DFT results

| compound | system | theory | remark | C_Q(¹⁷O) [MHz] | electric field gradient asymmetry parameter |
|---|---|---|---|---|---|
| amorphous Ga-Zn oxide (Ga:Zn = 1:5) | O atom (neighbours Zn at 1.96 Å (which has 4 O), Zn at 1.99 Å (3 O), Zn at 2.06 Å (4 O), Zn at 2.10 Å (5 O); 2.49 Å from the defect) at an O vacancy (charge 0; the missing O was bonded to 1 Ga and 2 Zn; nearest metals Zn at 1.6 Å, Zn at 1.6 Å, Ga at 1.6 Å, Zn at 3.2 Å and Zn at 3.4 Å) | r2SCAN | such values missed their lab check; a learned potential made the glass | 3.72 | 0.60 |